First-principles data

Within r2SCAN, the (0 0 1) tetragonal CaPtAl₆ surface [#123] is found to have a workfunction of 3.42 eV. Within r2SCAN, the (110) surface of LaIrGe3 [I4mm] is found to have a workfunction of 4.01 eV.